Simulation summary

Sr3Ga2P4 [Pnnm] was studied in r2SCAN+rVV10 shifted to the HSE06 gap, where its theoretical E_onset − E_g equals 0.27 eV, its direct absorption onset at α = 10 μm⁻¹ equals 2.84 eV, its direct contribution to the absorption coefficient at 589 nm equals 5.1 per μm and its ideal solar conversion efficiency of a 0.5 micron thick PV cell without phonon-assisted absorption equals 27.0 %.
Within r2SCAN+rVV10 shifted to the HSE06 gap, BaMg2BiSb [P3m1] is found to have a theoretical E_onset − E_g of 0.43 eV, a direct absorption onset at α = 10 μm⁻¹ of 2.03 eV, a direct contribution to the absorption coefficient at 589 nm of 17 per μm and an ideal solar conversion efficiency of a 0.5 micron thick PV cell without phonon-assisted absorption of 20.3 %.
Within r2SCAN+rVV10 shifted to the HSE06 gap, Rh2Rb3Br9 [P6_3/mmc] is found to have a theoretical E_onset − E_g of 0.11 eV, a direct absorption onset at α = 10 μm⁻¹ of 3.59 eV, a direct contribution to the absorption coefficient at 589 nm of 0.00 per μm and an ideal solar conversion efficiency of a 0.5 micron thick PV cell without phonon-assisted absorption of 9.3 %.
LaBaSb2S6 [P2_1/c] was studied in r2SCAN+rVV10 shifted to the HSE06 gap, where its theoretical E_onset − E_g equals 0.63 eV, its direct absorption onset at α = 10 μm⁻¹ equals 2.95 eV, its direct contribution to the absorption coefficient at 589 nm equals 0.00 per μm and its ideal solar conversion efficiency of a 0.5 micron thick PV cell without phonon-assisted absorption equals 10.1 %.
AgGdTe2 [P-42_1m] was studied in r2SCAN+rVV10 shifted to the HSE06 gap, where its theoretical E_onset − E_g equals 0.43 eV, its direct absorption onset at α = 10 μm⁻¹ equals 2.29 eV, its direct contribution to the absorption coefficient at 589 nm equals 4.0 per μm and its ideal solar conversion efficiency of a 0.5 micron thick PV cell without phonon-assisted absorption equals 19.5 %.
Within r2SCAN+rVV10 shifted to the HSE06 gap, Pt3Rb2S4 [Fmmm] is found to have a theoretical E_onset − E_g of 0.20 eV, a direct absorption onset at α = 10 μm⁻¹ of 3.05 eV, a direct contribution to the absorption coefficient at 589 nm of 0.00 per μm and an ideal solar conversion efficiency of a 0.5 micron thick PV cell without phonon-assisted absorption of 10.0 %.
Within r2SCAN+rVV10 shifted to the HSE06 gap, NaIn2PaBr8 [P2/m] is found to have a theoretical E_onset − E_g of 0.23 eV, a direct absorption onset at α = 10 μm⁻¹ of 1.86 eV, a direct contribution to the absorption coefficient at 589 nm of 12 per μm and an ideal solar conversion efficiency of a 0.5 micron thick PV cell without phonon-assisted absorption of 24.8 %.
C6H4Cl2N2O2 [P2_1/c] was studied in r2SCAN+rVV10 shifted to the HSE06 gap, where its theoretical E_onset − E_g equals 0.09 eV, its direct absorption onset at α = 10 μm⁻¹ equals 2.69 eV, its direct contribution to the absorption coefficient at 589 nm equals 0.00 per μm and its ideal solar conversion efficiency of a 0.5 micron thick PV cell without phonon-assisted absorption equals 9.0 %.
NbFr2Br4Cl2 [I4/mmm] was studied in r2SCAN+rVV10 shifted to the HSE06 gap, where its theoretical E_onset − E_g equals 0.20 eV, its direct absorption onset at α = 10 μm⁻¹ equals 3.00 eV, its direct contribution to the absorption coefficient at 589 nm equals 0.085 per μm and its ideal solar conversion efficiency of a 0.5 micron thick PV cell without phonon-assisted absorption equals 4.4 %.
Within r2SCAN+U shifted to the HSE06 gap, Mn4MgCuO8 [P1] is found to have a theoretical E_onset − E_g of 0.43 eV, a direct absorption onset at α = 10 μm⁻¹ of 2.88 eV, a direct contribution to the absorption coefficient at 589 nm of 0.86 per μm and an ideal solar conversion efficiency of a 0.5 micron thick PV cell without phonon-assisted absorption of 15.0 %.
K2TaVO6 [P4mm] was studied in r2SCAN shifted to the HSE06 gap, where its theoretical E_onset − E_g equals 0.93 eV, its direct absorption onset at α = 10 μm⁻¹ equals 3.03 eV, its direct contribution to the absorption coefficient at 589 nm equals 0.0088 per μm and its ideal solar conversion efficiency of a 0.5 micron thick PV cell without phonon-assisted absorption equals 5.2 %.
IrNaAsO6 [P-31c] was studied in r2SCAN shifted to the HSE06 gap, where its theoretical E_onset − E_g equals 0.04 eV, its direct absorption onset at α = 10 μm⁻¹ equals 1.98 eV and its ideal solar conversion efficiency of a 0.5 micron thick PV cell without phonon-assisted absorption equals 28.3 %.